Calculated properties

formula & system & theory & remark & enthalpy of mixing from the two-dimensional end members Mo$_{2}$SeS$_{3}$ and Mo$_{2}$Te$_{3}$Se of the same structure type [meV/atom] \\
\hline
Mo4Te5Se2S & sheet & WC & doubtful: it includes the strain energy of another functional's geometry & -2.707 \\